Computed values

Within hybrid DFT (HSE06), a Si3≡Si• dangling bond near the Al2O3/Si(001) interface (0.5 Å into the Si from interface 2, the lower (001) face of Si against Al2O3, total charge 0, reaction: Si-F + H2O → Si-OH + HF) (remark: one path at one site in one model; an end point may not be fully relaxed; more than one step, with one saddle converged; the path dips below its end; not checked against measurements) is found to have an activation energy for the reverse reaction, E_a,r of 0.99 eV.